Calculated properties

## Ni3S (Cmcm)
MACE-MPA-0 (machine-learned potential) results
remark: doubtful: it relaxed to a cell whose proportions differ from the given one's by over 8%; without LO-TO splitting
highest zone-center phonon: 392 cm⁻¹

## trigonal GaAl3N3Bi (P3m1)
LDA results
remark: without LO-TO splitting
highest zone-center phonon: 761 cm⁻¹

## hexagonal Pt2B (P63/mmc), biaxially strained by +0.75% in the (0001) plane
PBEsol results
remark: without LO-TO splitting
highest zone-center phonon: 529 cm⁻¹

## tetragonal KCd2InSe4 (I-42m), (001)-plane biaxial strain: +3%, cell clamped out of plane
PBEsol results
remark: doubtful: it relaxed to a cell whose proportions differ from the given one's by over 8%; without LO-TO splitting
highest zone-center phonon: 195 cm⁻¹

## orthorhombic TiMoGe2Si2 (Amm2)
HSE06 results
remark: without LO-TO splitting
highest zone-center phonon: 347 cm⁻¹

## L21 MnPd2Sn
LDA results
remark: without LO-TO splitting
highest zone-center phonon: 182 cm⁻¹

## α-PbO (P4/nmm), +1.6% uniaxial strain along [100]
r2SCAN+rVV10 results
remark: without LO-TO splitting
highest zone-center phonon: 423 cm⁻¹

## monoclinic CaAs3 (C2/m)
r2SCAN results
remark: without LO-TO splitting
highest zone-center phonon: 252 cm⁻¹